{"compound": "Eu2IrGa3", "space_group": "P63/mmc", "method": "r2SCAN", "shear modulus [GPa]": 50.2, "Young's modulus [GPa]": 124, "Poisson ratio": 0.24, "density [g/cm³]": 9.85, "hydrostatic bulk modulus [GPa]": 77.1, "universal anisotropy index": 0.29}
{"compound": "orthorhombic InPt2Mg2", "space_group": "#71", "method": "r2SCAN", "shear modulus [GPa]": 41.0, "Young's modulus [GPa]": 109, "Poisson ratio": 0.33, "density [g/cm³]": 9.97, "hydrostatic bulk modulus [GPa]": 100, "universal anisotropy index": 1.8}
{"compound": "orthorhombic Ir6MoTi5", "space_group": "#71", "method": "r2SCAN", "shear modulus [GPa]": 117, "Young's modulus [GPa]": 304, "Poisson ratio": 0.30, "density [g/cm³]": 13.9, "hydrostatic bulk modulus [GPa]": 257, "universal anisotropy index": 0.20}
{"compound": "HfTiPd2Cu2In2", "space_group": "P-4m2", "method": "r2SCAN", "shear modulus [GPa]": 40.8, "Young's modulus [GPa]": 112, "Poisson ratio": 0.37, "density [g/cm³]": 10.2, "hydrostatic bulk modulus [GPa]": 147, "universal anisotropy index": 4.1}